Simulation summary

According to PET-MAD-S 1.6 (machine-learned potential), orthorhombic lead cadmium selenide PbCd$_4$Se$_5$ (Imm2, no. 44) has a lowest optical phonon at the zone centre (negative if imaginary) of 15.08 cm⁻¹.

According to PET-MAD-S 1.6 (machine-learned potential), hexagonal mercury zinc selenide HgZnSe$_2$ (P6$_3$mc, no. 186) has a lowest optical phonon at the zone centre (negative if imaginary) of 20.58 cm⁻¹.

According to PBE+D3(BJ), monoclinic Sb$_4$SSe$_2$Te$_3$ (Cm, no. 8) has a lowest optical phonon at the zone centre (negative if imaginary) of 35.50 cm⁻¹.

According to PET-OMat-S (machine-learned potential), ScInN2 (R-3m) has a lowest optical phonon at the zone centre (negative if imaginary) of 131.5 cm⁻¹.

At the PET-OMat-S (machine-learned potential) level, monoclinic Ru-Rh compound Ru$_5$Rh$_2$ (C2/m, no. 12) shows a lowest optical phonon at the zone centre (negative if imaginary) of 126.9 cm⁻¹.

According to MACE-MPA-0 (machine-learned potential), PdNiGeSi (Pmm2) has a lowest optical phonon at the zone centre (negative if imaginary) of 111.3 cm⁻¹.

According to PET-MAD-S 1.6 (machine-learned potential), orthorhombic Cu-In compound CuIn$_4$ (Ccce, no. 68) has a lowest optical phonon at the zone centre (negative if imaginary) of 25.66 cm⁻¹.

At the PET-OMAD-S (machine-learned potential) level, Ga2Al3As3Sb2 (Cm) shows a lowest optical phonon at the zone centre (negative if imaginary) of 52.27 cm⁻¹.

At the PET-OMat-S (machine-learned potential) level, orthorhombic TaNbAsP (Imm2, no. 44) shows a lowest optical phonon at the zone centre (negative if imaginary) of 134.2 cm⁻¹.

According to PBE+D3(BJ), tetragonal SiV$_2$MoO$_{10}$ (P$\bar{4}$, no. 81) has a lowest optical phonon at the zone centre (negative if imaginary) of 117.2 cm⁻¹ and a mean electronic relative permittivity of 4.964.

According to PET-OMAD-S (machine-learned potential), tetragonal In$_5$As$_3$Sb$_2$ (I$\bar{4}$m2, no. 119) has a lowest optical phonon at the zone centre (negative if imaginary) of 34.26 cm⁻¹.

According to PET-OMAD-S (machine-learned potential), monoclinic Ta-V compound TaV$_4$ (C2/m, no. 12) has a lowest optical phonon at the zone centre (negative if imaginary) of 82.69 cm⁻¹.

At the DFT (PBE) level, rhombohedral yttrium indium phosphide YInP$_2$ (R$\bar{3}$m, no. 166) shows a lowest optical phonon at the zone centre (negative if imaginary) of 82.84 cm⁻¹.

According to PET-MAD-S 1.6 (machine-learned potential), Ti3CN2 (P-3m1) has a lowest optical phonon at the zone centre (negative if imaginary) of 173.4 cm⁻¹.

According to SevenNet-0 (machine-learned potential), VTaC2 (P4/mmm) has a lowest optical phonon at the zone centre (negative if imaginary) of 125.8 cm⁻¹.

According to PET-OMAD-S+D3(BJ) (machine-learned potential), tetragonal Li$_3$PSe$_4$ (I$\bar{4}$2m, no. 121) has a lowest optical phonon at the zone centre (negative if imaginary) of 37.65 cm⁻¹.

At the PBE+D3(BJ) level, YScCl6 (R3) shows a lowest optical phonon at the zone centre (negative if imaginary) of 61.85 cm⁻¹.

According to MACE-MPA-0+D3(BJ) (machine-learned potential), rhombohedral In$_2$SeS (R3m, no. 160) has a lowest optical phonon at the zone centre (negative if imaginary) of 47.65 cm⁻¹.